Calculated properties

- bulk ZnSe (F-43m) in which N substitutes for 6.25% of the Se (N_N = 1.4×10²¹ cm⁻³), neutral dopants in a periodic supercell, undoped r2SCAN lattice parameters, without SOC: TASK on r2SCAN geometries (remark: not checked against measurements) folding-corrected band slope dE/dk at the Fermi surface relative to the undoped band's 0.93, spectral weight of the unfolded band at the Fermi surface 92 %, projection of the band onto N atoms at the Fermi surface 5.8 %, host band weight on the substitution site before doping (at the Fermi surface) 4.8 %
- bare Ni(111), ordered monolayer of the carboxylic acid C5H10O2 (R-COOH → RCOO* + ½ H2, R = butyl), 3.85 molecules per nm², 1 per cell: BEEF-vdW on rev-vdW-DF2 geometries (remark: not checked against measurements; uncertain by about 0.2 μB) m_spin(coated FM slab) − m_spin(uncoated FM slab) 0.1 μB per molecule
- adsorbed HCHO on Me-amd-precovered (3.1 nm⁻²) Ru(0001), 1.59 nm² cell, Me-amd: N,N'-dimethylacetamidinate: rev-vdW-DF2 (remark: this method missed its lab check on clean surfaces) adsorption energy ΔE_ads (exothermic negative) -1.18 eV
- (010)-oriented 180° domain boundary in polar orthorhombic Zr0.875Ce0.125O2, space group Pca2_1, tetragonal mode unchanged in sign across the wall, no offset between polar layers, one random occupation of a 216-site cell: PBEsol on r2SCAN+rVV10 geometries (remark: not checked against measurements; the walls aren't all flat) EDW 167 mJ/m²
- hydroxylated (0001) surface of wurtzite-type ZnO, bearing 5.6 bridging OH groups per square nanometre, reaction O-SnI3* + H2O → O-SnI2(OH)* + HI (co-reactant's ligand exchange; following O-H* + SnI4 → O-SnI3* + HI; the grafted Sn is bonded to two O of the surface; one surface proton has also moved), 1.08 nm² surface cell: transition-state theory on r2SCAN+rVV10 (remark: this method missed its lab check on barriers; other bonds change too; the barrier may be largely the molecule's release from another site; the polar slab has an unscreened field; the saddle may be that of another motion) log10 of the reaction rate per free site in s⁻¹ from the gas at 1 Torr and 400 °C -8.5, log k (base 10, s⁻¹) referenced to the adsorbed state, T = 100 °C -23.4, log k (base 10, s⁻¹) referenced to the adsorbed state, T = 200 °C -15.6, log k (base 10, s⁻¹) referenced to the adsorbed state, T = 300 °C -10.5, log k (base 10, s⁻¹) referenced to the adsorbed state, T = 400 °C -6.9
- GB diffusion of Zn in bcc Mo (along the Σ5(310)[001] STGB): r²SCAN (remark: this method missed its lab check) Em of the Zn interstitial/interstitialcy along [001] 1.33 eV, Em of the Zn interstitial/interstitialcy along [1-30] 1.33 eV
- a-In-Zn-O (cation ratio In:Zn = 1:2), O atom (bonded to 1 In and 3 Zn; 2.73 Å from the defect) at an O vacancy holding one H (charge -1; as H on metal; the missing O was bonded to 2 In and 2 Zn; nearest metals Zn at 1.9 Å, In at 2.1 Å, In at 2.3 Å, Zn at 2.7 Å and Zn at 3.2 Å): LAK on r2SCAN geometries (remark: such values missed their lab check; a learned potential made the glass; it may ionize in a larger cell; metals trap two of the electrons, and in HSE06 such forms are almost never as stable as charge +1) ¹⁷O quadrupole coupling constant (C_Q) 1.60 MHz
- alpha-quartz SiO2 (P3221), sulfur substitutional on oxygen complexed with a zirconium substitutional on silicon, total spin moment of 0 μB in the 0 charge state and 1 μB in the -1 charge state: HSE (remark: such values missed their lab check) photoluminescence linewidth at 0 K for recombination of a valence-band hole with the defect in charge state -1 0.57 eV
- GaAlAs2 (P-4m2) with a substitutional Zn concentration of 3.4×10²⁰/cm³ (3.12% of Al lattice sites), neutral dopants arranged periodically in an ordered alloy, fixed undoped r2SCAN cell, without spin-orbit interaction: r²SCAN (remark: not checked against measurements) host-core-aligned shift of the valence band maximum (VBM) with doping 0.066 eV, unfolded spectral weight of the valence band maximum 93 %, proportion of the VBM wavefunction residing on Zn 1.9 %, shift of the conduction band minimum on doping, referenced to the host atomic cores 0.022 eV, retained spectral weight at the conduction band minimum (CBM) 99 %, projection of the CBM state onto Zn 0.1 %
- interstitial O2 molecule in a-InGaZnO of composition In:Ga:Zn = 2:1:2, mean over sites beside voids: DD-PBE0 (remark: a learned potential made the glass; not checked against measurements; it may sooner change its charge at most sites; a lower hop is often missed; one hop doesn't show how mobile it is; the sites that gave a value needn't be typical) minimum activation energy for a single O2 diffusion jump in the 0 charge state 1.31 eV
- gaseous Se(NH2), name: amidoselenium: G0W0@ωB97X-D3(BJ)//ωB97X-D3(BJ) (remark: not checked against measurements) binding energy of the occupied level numbered 7 from the HOMO, degenerate sets counted once 14.7 eV, binding energy of the occupied level numbered 8 from the HOMO, degenerate sets counted once 18.0 eV, binding energy of the occupied level numbered 9 from the HOMO, degenerate sets counted once 20.7 eV, binding energy of the occupied level numbered 10 from the HOMO, degenerate sets counted once 21.5 eV, binding energy of the occupied level numbered 11 from the HOMO, degenerate sets counted once 28.0 eV
- hexagonal BN, nitrogen antisite on the boron site, total spin moment of 1 μB in the +1 charge state and 0 μB in the 0 charge state: HISS (remark: such values missed their lab check) photoluminescence linewidth at 0 K for recombination of a valence-band hole with the defect in charge state 0 0.69 eV
- the gas-phase protolysis Ru(MeCp)2 + HCOOH → Ru(HCOO)(MeCp) + MeCpH, MeCpH: 1-methylcyclopentadiene: transition-state theory with Eckart tunneling on ωB97M-V//ωB97X-D3(BJ) (remark: this method missed its lab check on rates) log10 of the per-collision reaction probability at 100 °C in the high-pressure limit -29.8, log10 of the per-collision reaction probability at 200 °C in the high-pressure limit -24.5, log10 of the per-collision reaction probability at 300 °C in the high-pressure limit -21.0, log10 of the per-collision reaction probability at 400 °C in the high-pressure limit -18.5
- the reaction SiClI2* → SiI2* + Cl* on Ni/Si-terminated NiSi(010) (axes b < a < c): RPBE//rev-vdW-DF2 (remark: not checked against measurements) reaction energy at infinite separation of the adsorbed species -0.74 eV
- reactant complex of the gas-phase ligand exchange Rh(EtCp)(CO)2 + Al(CH3)3 → Rh(CH3)(CO)2 + Al(EtCp)(CH3)2, spin multiplicity 1: PBE0-D3(BJ)//ωB97X-D3(BJ) (remark: not checked against measurements) relative enthalpy ΔH at 298 K (isolated reactants taken as zero) -56.1 kJ/mol
- H3PO4-mediated In–O bond scission in [In(OH)3–OSi(OH)3]⁻ (In silicate cluster model) in water, 3 extra explicit H2O, [etchant] = 1 M, incoming ligand coordinates to the metal first: ωB97M-V/SMD//B3LYP-D4 (remark: this method missed its lab check; a structure keeps a stray imaginary mode; the metal has fewer neighbors than in many solids, so may react far more easily than its film; the metal may hold too few waters; ωB97M-V's barriers on metals are below measured ones; forms with a further bridge, which can be much lower, were left out) Δ‡G at 25 °C (greatest increase from the reactants or any preceding local minimum) 40.7 kJ/mol
- third transition state in the aqueous cleavage of the Si-N bond of Si(NH2)2F-N(SiH3)2 (a cluster model of silicon nitride) by HO2⁻ (keeping its O-O bond), 3 further explicit waters, etchant at 1 mol/L, associative path; at this point: Si-O forms and 2 H transfers: B3LYP-D4/C-PCM Si–N(leaving group) distance 1.808 Å, magnitude of the imaginary frequency ν‡ 937 cm^-1, bond-forming Si–O distance 2.106 Å, angle θ between the incipient bond and the bond to the leaving group (LG) 172 deg
- NiSi2 (Fm-3m), Cd migration by the vacancy mechanism, on Si's site, paired with a vacancy of Si: optB86b-vdW on r2SCAN geometries (remark: not checked against measurements; an upper bound; activation energies built on it missed their lab check) 3D migration barrier 1.03 eV, peak energy of the highest impurity–vacancy exchange step, measured from the most strongly bound impurity–vacancy pair 0.39 eV
- added bromine atom in amorphous Ru50Ta50, in one cell, at the most stable site, with nearby atoms Ru 2.56, Ta 2.60, Ta 2.66, Ta 2.69, Ru 2.80, Ru 2.84, Ta 2.84, Ta 3.06 Å away, without zero-point energy: r²SCAN (remark: not checked against measurements; a most stable site has a host atom moved to another place, and a lower one may have been missed; a learned potential made the glass) energy change per atom on dissolving from Br2 gas into the most stable site 1.95 eV
- porous organosilica glass (SiCOH) with Me/Si = 2/3 (simulation cell: Si27C18O45H54), reaction Si-O + CH3OH → Si-OCH3 + H-O of one molecule with one Si-O bond, at one 1.63 Å bond selected for a low product energy, attacked Si coordinated by 3 O and 1 C, leaving O by 2 Si, Si–O–Si angle 138°: PBE0-D3(BJ) on r2SCAN+rVV10 geometries (remark: the glass is a bond-switching model; the highest of 2 saddles; a higher saddle may lie on the way) theoretical zone-center band gap of the transition-state supercell 7.03 eV
- 2-atom Nb cluster on CH3-terminated Si(111), with one CH3 per top-layer Si atom, lowest-lying isomer found, unreacted with the support: rev-vdW-DF2 (remark: the same calculation in r2SCAN+rVV10 missed its lab check; rests on an intact structure that is metastable against reacting with the surface) formation energy per atom with respect to bulk metal 4.57 eV
- rutile TiO2 (P42/mnm), Mn on Ti's site, net spin 3 μB at charge 0 and 4 μB at charge -1: DD-r2SCAN + one-dimensional multiphonon theory with HSE06 coupling (remark: depends on the cell's size; the host also self-traps holes; other routes probably dominate; such values missed their lab check badly, and real capture can be far faster) hole trapping cross-section at room temperature, direct multiphonon mechanism, trap charge -1 before capture 1.6e-20 cm²
- RhAl (Pm-3m), iron diffusing by the vacancy mechanism, Al-site substitutional–vacancy pair, vacancy also on the Al site: RPBE on r2SCAN geometries (remark: not checked against measurements; activation energies built on it missed their lab check) 3D migration barrier 2.36 eV, peak energy of the highest impurity–vacancy exchange step, measured from the most strongly bound impurity–vacancy pair 2.36 eV
- Mo_i in amorphous GeS2, in charge state 0, mean value across supercells: r²SCAN (remark: a learned potential made the glass; the guest binds to a flaw of the glass in some cells) Mo Bader charge, initial configuration of migration 1.43 e, net spin moment at the initial site of the migration path 0.0 Bohr magnetons, d_min(Mo–X), X = any atom, migration initial state 2.11 Å, deformation energy of the glass, initial site of the hop 5.30 eV